Computed values

Crystal  Symmetry  Case  Method  Remark  Result
palmierite-type Nb2Ba3O8  R-3m, no. 166  -  HSE06 hybrid DFT  -  ΔH_f -3.00 eV per atom
cubic Cd7Zr  Fm-3m, no. 225  -  the RPA on formation and cohesion (on r2SCAN's orbitals)  from hcp Zr  formation energy E_f at the RPA level -0.027 eV per atom
tetragonal BeFe2  I4/mcm, no. 140  (301) facet  r2SCAN meta-GGA  -  surface energy 2.73 J/m²
Sr2AlO3F  P4/nmm  gap: HSE06, wavelength: 589, thickness: 500  r2SCAN meta-GGA  -  calculated Kane energy E_P of the lowest direct interband transition 0.00 eV
tetragonal InMn4Ti5  P4/mmm, no. 123  -  r2SCAN meta-GGA  the magnetic order is undecided  magnetization M 0.21 μ_B/atom
Mg3BN3  P63/mmc  -  diffusion Monte Carlo on cohesion (with LDA's fixed nodes, against r2SCAN)  -  DMC correction to the cohesive energy -0.08 eV per atom
Hg3TeS2  Cc  -  r2SCAN+rVV10  -  incompressibility 54 GPa
K3Mg2H7  I4/mmm  -  HSE06 hybrid DFT  -  calculated energy gap 4.52 eV